Compound & Symmetry & Functional & Shortest Zn–I distance [Å] & Shortest Mn–I distance [Å] \\
\hline
monoclinic zinc manganese iodide Zn2MnI6 & C2/m & r2SCAN+U+rVV10 & 2.60 & 2.84 \\